Ag₇Zn₂Ga₃ (P2/m) by r²SCAN -> spectral width of the indefinite-permittivity range 0.00 eV, average imaginary part of the interband relative permittivity (800–2500 nm) 61
La6Zn7 (R-3m) by r²SCAN -> spectral width of the indefinite-permittivity range 0.00 eV, average imaginary part of the interband relative permittivity (800–2500 nm) 61
LaPdZn₂ (Cmcm) by r²SCAN -> spectral width of the indefinite-permittivity range 0.00 eV, average imaginary part of the interband relative permittivity (800–2500 nm) 34
Mg₈PtAu₂ (C2/m) by r²SCAN -> spectral width of the indefinite-permittivity range 0.00 eV, average imaginary part of the interband relative permittivity (800–2500 nm) 35